At the RPBE//rev-vdW-DF2 level, conversion of surface-bound cyclo[CCHCH₂CHCHCHCHCH] to cyclo[CCCH₂CHCHCHCHCH] by O adatoms, with OH* as co-product, on Rh(100) shows an activation barrier with respect to the separately adsorbed reactants of 1.08 eV.